Simulation summary

Al0.75Sc0.25N (wurtzite), Mg content 2.08% and Hf content 2.08% of cation sites (0 GPa, Al34Sc12HfMgN48 quasirandom supercell, single configuration) was studied in hybrid DFT (HSE06) (remark: this method missed its lab check), where its calculated band-gap energy (counting any defect levels) equals 4.8 eV. polar o-ZrO2 with 3.12% of the cations replaced by Sr and 1.56% of the O sites left vacant as compensation ((111) film biaxially strained by 0%, one Zr31SrO63 SQS, P reversal in 32 f.u., lowest path found, path unconstrained) was studied in HSE06 on r²SCAN+rVV10 geometries, where its calculated band-gap energy (at the transition state) equals 5.4 eV. monolayer GeSe (SnS type) (with +2% strain applied along zigzag at constant armchair lattice parameter, initialized polar and then relaxed) was studied in HSE06 on r²SCAN+rVV10 geometries (remark: not checked against measurements), where its calculated band-gap energy equals 2.1 eV. the 180-degree domain wall lying in (100) in ferroelectric Pca21 Hf0.5Zr0.5O2 (with the tetragonal pattern kept and the polar layers in register, cations ordered in planes that alternate along c) was studied in HSE06 on r²SCAN+rVV10 geometries (remark: not checked against measurements), where its calculated band-gap energy (of a single domain, on the supercell's k-mesh) equals 5.6 eV, its calculated band-gap energy (with the walls, on the supercell's k-mesh) equals 5.3 eV, its valence band edge relative to the single-domain value equals 0.17 eV and its conduction band edge relative to a single domain's equals -0.11 eV.